{"compound": "Zn2Al3", "space_group": "R-3m", "method": "DFT-LDA", "formation energy [eV per atom]": 0.01}
{"compound": "LaAg2Al2 intermetallic", "space_group": "I4/mmm", "method": "SevenNet-l3i5 (machine-learned potential)", "formation energy [eV per atom]": -0.39}